{"formula": "Co monomer on Ta(110) with a quarter of the first-layer atoms replaced by Pd", "xc": "PBEsol", "remark": "the same calculation in r2SCAN+rVV10 missed its lab check on metal adatoms; functionals disagree on its spin; the added element's arrangement is assumed", "energy change on adsorbing an isolated atom on the surface (negative if bound) [eV]": -5.120}